| crystal | symmetry | functional | result |
|---|---|---|---|
| NaPd₃B | P6/mmm | HSE | density of states within about 0.2 eV of the Fermi level 0.150 states/eV per atom; shear modulus (Hill average) 24.28 GPa; Young's modulus (Hill average) 68.07 GPa; elastic constant C11 204.7 GPa; elastic constant C12 92.24 GPa; elastic constant C13 42.48 GPa |
| Ir₃In | I4/mmm | vdW-DF3-opt2 | density of states within about 0.2 eV of the Fermi level 0.648 states/eV per atom; mean Fermi velocity 2.575 10⁵ m/s |